DFT results

According to DFT (PBEsol), a LaAu3(0001) slab (P6_3/mmc) (9.4 Å slab) (remark: doubtful) has a density of states within about 0.2 eV of the Fermi level of 0.399 states/eV per atom.
According to DFT-LDA, a LaYSc2O6(010) slab (Cm) (5.2 Å slab) has an ionization energy of 4.64 eV.
According to PET-OMat-S (machine-learned potential), a neutral Ta vacancy in α-Ta2C (P-3m1) (27-atom cell, C-rich) has a formation energy of 3.27 eV.
According to DFT (PBEsol), the V_P (q = 0) defect (8-fold site) in Cu4TiP2As2 (P4/mmm) (36-atom host supercell, chemical potentials taken from the elemental phases) has a formation energy of 0.33 eV.